DFT results

Formula  Functional  Remark  Reaction energy with each species adsorbed separately [eV]
splitting of chemisorbed CNH into adsorbed CN and a hydrogen adatom on Al-terminated NiAl(100)  rev-vdW-DF2  not checked against measurements  0.07